Calculated properties

Task: estimate the rev-vdW-DF2 result for a 3-atom Cu cluster on Si(110), with one H on each top Si atom (lowest form found, unreacted with the surface) (remark: the same calculation in r2SCAN+rVV10 missed its lab check; rests on an intact structure that is metastable against reacting with the surface).
Answer: binding energy per atom relative to isolated adatoms (positive = bound) 0.55 eV, adatom detachment energy (one atom, final state an isolated adatom) 0.79 eV, formation energy per metal atom (reference: bulk metal) 1.71 eV and E_b = (E_slab + n E_atom − E_cluster/slab)/n 1.89 eV

Q: What does DFT (PBEsol) give for Rh_6/SiO2(101) (α-cristobalite, 4.9 Si-CH3 nm⁻²) (most stable structure located, not reacted with the substrate) (remark: the same calculation in r2SCAN+rVV10 missed its lab check; an atom lies within the surface; rests on an intact structure that is metastable against reacting with the surface)?
A: The binding energy per atom relative to isolated adatoms (positive = bound) is 1.44 eV and the adatom detachment energy (one atom, final state an isolated adatom) is 2.13 eV.